DFT results

* rhombohedral InBP2 (11-20) surface [R3m, #160], 7.4 Å thick film: PET-OMat-S (machine-learned potential) E_surf 0.14 J/m2
* TiTaAl4 [Amm2], (010) surface, 7.9 Å film: optB88-vdW (remark: doubtful: it includes the strain energy of another functional's geometry) E_surf 1.82 J/m2
* orthorhombic platinum silicide (010) surface, 5.4 Å thick film: DFT (LDA) (remark: doubtful: it includes the strain energy of another functional's geometry) E_surf 1.94 J/m2
* α-MoB2 [P6/mmm], (11-20) surface, 6.0 Å film: DFT-PBEsol E_surf 2.49 J/m2
* hcp Pb [P63/mmc], (0001) surface, 8.8 Å film: MEAM (force field) E_surf 0.36 J/m2; vs observed: Pb (Fm-3m): mean surface energy 0.56 J/m² (generally measured just below the melting point)
* tetragonal Cs2PdI6 (100) surface [I4/mmm, #139], 13.3 Å thick film: DFT (r2SCAN) E_surf 0.13 J/m2
* tetragonal potassium tetrafluorogallate (KGaF4) [I-4m2, #119], (100) slab, 14.9 Å thick film: LAK (remark: doubtful: it includes the strain energy of another functional's geometry) E_surf 0.14 J/m2
* FeB-type zirconium monosilicide (001) surface, 5.3 Å thick film: DFT (LDA) (remark: doubtful: it includes the strain energy of another functional's geometry) E_surf 2.58 J/m2
* B1 sodium bromide (110) surface, 8.4 Å thick film: DFT (r2SCAN) (remark: doubtful: it includes the strain energy of another functional's geometry) E_surf 0.32 J/m2; vs observed: NaBr (Fm-3m): surface energy 0.178 J/m² ((001) face, extrapolated to 0 K, cleavage or contact angle)
* Pd5Cu2 [C2/m], (100) surface, 10.9 Å film: DFT-PBE E_surf 1.51 J/m2
* Pb4SnS3Te2 [I4mm], (010) surface, 9.3 Å film: DFT (r2SCAN) E_surf 0.18 J/m2
* orthorhombic PtPdGeSi (100) surface [Pmn2_1, #31], 5.4 Å thick film: r²SCAN+rVV10 (remark: doubtful: it includes the strain energy of another functional's geometry) E_surf 1.61 J/m2
* orthorhombic Ni2CuSn (001) surface [Cmcm, #63], 6.5 Å thick film: MACE-MPA-0 (machine-learned potential) E_surf 1.16 J/m2
* orthorhombic TiVCo2Si2 (100) surface [Pmn2_1, #31], 5.4 Å thick film: DFT (r2SCAN) (remark: doubtful: it includes the strain energy of another functional's geometry) E_surf 2.94 J/m2
* LaNiBN [P4/nmm], (001) surface, 22.1 Å film: vdW-DF2 (remark: doubtful: it includes the strain energy of another functional's geometry) E_surf 0.82 J/m2
* orthorhombic Fe3Co2 (010) surface [Fmmm, #69], 3.9 Å thick film: DFT-PBEsol E_surf 2.61 J/m2
* TiPtNiAl3 [Amm2], (010) surface, 5.8 Å film: DFT-PBEsol E_surf 1.85 J/m2
* orthorhombic NaO4Cl [Cmcm], (001) surface, 10.7 Å film: DFT-PBEsol E_surf 0.11 J/m2
* CdBiS2Cl [Pnma], (001) surface, 12.5 Å film: SevenNet-0 (machine-learned potential) E_surf 0.26 J/m2
* monoclinic TaNb3V2C6 (100) surface [C2/m, #12], 13.8 Å thick film: PET-MAD-S 1.6 (machine-learned potential) E_surf 3.34 J/m2
* rhombohedral Zr3NbC4 (11-20) surface [R-3m, #166], 4.9 Å thick film: DFT (LDA) (remark: doubtful: it includes the strain energy of another functional's geometry) E_surf 3.79 J/m2
* trigonal RuCo2 (0001) surface [P-3m1, #164], 18.7 Å thick film: SevenNet-l3i5 (machine-learned potential) E_surf 3.75 J/m2
* trigonal MgZnPI (11-20) surface [P3m1, #156], 6.4 Å thick film: DFT-PBE (remark: doubtful: it includes the strain energy of another functional's geometry) E_surf 0.32 J/m2
* 6H-zinc sulfide (10-10) surface, 10.9 Å thick film: DFT (LDA) E_surf 1.03 J/m2
* rhombohedral ZnSnBi2 (11-20) surface [R3m, #160], 9.2 Å thick film: PET-OMat-S (machine-learned potential) E_surf 0.30 J/m2
* L12 PtAu3 [Pm-3m], (111) surface, 9.3 Å film: SevenNet-l3i5 (machine-learned potential) E_surf 0.95 J/m2
* rhombohedral Be3ZnS2Te2 (11-20) surface [R3m, #160], 3.8 Å thick film: DFT (r2SCAN) E_surf 0.28 J/m2
* hexagonal NiAg (11-20) surface [P-6m2, #187], 4.0 Å thick film: PET-OMat-S (machine-learned potential) E_surf 1.24 J/m2
* LaNbO4 [I41/a], (001) surface, 5.9 Å film: rev-vdW-DF2 (remark: doubtful: it includes the strain energy of another functional's geometry) E_surf 0.86 J/m2
* monoclinic Cd2Sn3O8 (110) surface [C2/m, #12], 10.9 Å thick film: DFT-PBE E_surf 0.90 J/m2
* orthorhombic AgCuO4 (110) surface [Imma, #74], 8.1 Å thick film: DFT-PBEsol E_surf 0.03 J/m2
* L12 PtNi3 (111) surface, 8.3 Å thick film: SevenNet-l3i5 (machine-learned potential) E_surf 1.90 J/m2